Computed values

According to SevenNet-l3i5 (machine-learned potential), trigonal chromium cadmium indium fluoride CrCdInF6 (P312) has a frequency of the lowest Γ-point optical mode (negative values denote imaginary frequencies) of 50.01 cm⁻¹.

According to MACE-MPA-0 (machine-learned potential), orthorhombic ordered Sn0.5Ge0.5O2 (Pmmm) (+4.5% axial strain in the [100] direction) has a frequency of the lowest Γ-point optical mode (negative values denote imaginary frequencies) of 90.58 cm⁻¹.

At the DFT-PBEsol level, Pd3Ag (Pm-3m) (-0.75% biaxial strain in the (001) plane) shows a frequency of the lowest Γ-point optical mode (negative values denote imaginary frequencies) of 145.2 cm⁻¹.

At the r2SCAN+rVV10 level, rhombohedral Ge4Se4SnTe (R3m) shows a frequency of the lowest Γ-point optical mode (negative values denote imaginary frequencies) of 37.52 cm⁻¹.

At the PET-MAD-S 1.6 (machine-learned potential) level, chalcopyrite CdGeAs2 (I-42d) shows a frequency of the lowest Γ-point optical mode (negative values denote imaginary frequencies) of 52.13 cm⁻¹.

According to DFT-PBEsol, hexagonal scandium aluminum nitride Sc3AlN (P6_3/mmc) has a frequency of the lowest Γ-point optical mode (negative values denote imaginary frequencies) of 124.0 cm⁻¹.

At the PET-OMat-S (machine-learned potential) level, Nb2Pt3 (I4/mmm) shows a frequency of the lowest Γ-point optical mode (negative values denote imaginary frequencies) of 23.16 cm⁻¹.

According to PBEsol+D3(BJ), MgZn2F6 (P-31m) has a frequency of the lowest Γ-point optical mode (negative values denote imaginary frequencies) of 76.94 cm⁻¹.